{"formula": "rock salt scandium monosulfide", "sg": "Fm-3m, cubic", "xc": "r²SCAN", "electronic DOS in a window of about ±0.2 eV centered on the Fermi energy [states/eV per atom]": 0.517, "average Fermi velocity [10⁵ m/s]": 7.478}